DFT results

trigonal InGaAlN3 (space group P3m1), (11-20) face, 4.9 Å film
functional: GGA-PBE
mean NN distance: 1.903 angstrom
height difference between the highest and lowest nuclei in the film: 3.770 angstrom
closest atom–atom distance: 1.804 angstrom

tetragonal B2AsSb (space group P-4m2), neutral Sb-site vacancy (V(Sb)), 32-atom cell, from the pure elements
functional: GGA-PBE
E_f: 4.75 eV

rhombohedral ordered In0.8Ga0.2Sb (space group R3m)
functional: GGA-PBE
remark: doubtful
DOS within ~0.4 eV of E_F: 0.060 states/eV per atom

rhombohedral TiPtGe (space group R3m), neutral Ti-site vacancy (V(Ti)), under -0.5% of biaxial strain in the (111) plane, 24-atom cell, from the pure elements
functional: GGA-PBEsol
E_f: 4.34 eV

monoclinic ordered Sn0.5Ge0.5Se0.75Te0.25 (space group Pm), two-dimensional crystal, 1 layer
functional: optB88-vdW
remark: doubtful
E_vac − E_CBM: 3.54 eV

trigonal ordered SnSe1.75S0.25 (space group P3m1), Sb dopant on a Se site (Sb(Se)) (site 3 of 3), 1 in 21
functional: HSE06+D3(BJ)-ATM
calculated HOMO-LUMO gap: 0.482 eV
total spin magnetic moment of the cell: 1 Bohr magnetons
largest on-site spin moment: 0.144 Bohr magnetons

low quartz (SiO2)
functional: GGA-PBE
remark: doubtful: it includes the strain energy of another functional's geometry
formation energy: -2.80 eV per atom
experiment: formation enthalpy -910.94 kJ/mol, or -3.1471 eV/atom (alpha quartz)

NbWMo, (010) film, about 9 Å thick (on the ordered crystal's own axes), with Si for the outermost Mo
functional: revPBE
E_vac − E_F: 4.05 eV